Compound, Case, Method, Remark, e²qQ/h of ²⁷Al [MHz], EFG asymmetry parameter η, net spin within the atom's Voronoi cell [electrons], s-projected spin magnetization within the atom's PAW sphere [electrons], p-orbital spin population in the atom's PAW sphere [electrons], d-orbital spin population in the atom's PAW sphere [electrons]
2H-AlN, "point defect Sr_Al, charge +2, spin 3/2, about Cs symmetry, nucleus: Al with 4 N at 1.85 to 1.94 Å, 1.94 Å from the atom with the most spin, mean of 2 alike", HSE06 hybrid DFT, the ground state is unsure, 9.75, 0.51, -0.001, -0.002, -0.005, 0.003